[DD-r2SCANH] lithium metavanadate in #161: excess of the least direct gap over the band gap by DD-r2SCANH = 0.30 eV
[DD-r2SCANH with spin-orbit coupling] copper zinc gallium selenide (CuZn2GaSe4) in #82: excess of the least direct gap over the band gap by DD-r2SCANH = 0.00 eV
[DD-r2SCANH with spin-orbit coupling] K3TaSeS3 in R3c: excess of the least direct gap over the band gap by DD-r2SCANH = 0.00 eV
[DD-r2SCANH with spin-orbit coupling] ZrGe2O6 in #136: excess of the least direct gap over the band gap by DD-r2SCANH = 0.00 eV
[DD-r2SCANH with spin-orbit coupling] Ga12ZnAs2Te13 in #8: excess of the least direct gap over the band gap by DD-r2SCANH = 0.12 eV
[DD-r2SCANH with spin-orbit coupling] InO in I4/mmm: excess of the least direct gap over the band gap by DD-r2SCANH = 0.00 eV
[DD-r2SCANH with spin-orbit coupling] In4CdP4S in #160: excess of the least direct gap over the band gap by DD-r2SCANH = 0.00 eV
[DD-r2SCANH with spin-orbit coupling] Sn2Be3P4Se in #16: excess of the least direct gap over the band gap by DD-r2SCANH = 0.00 eV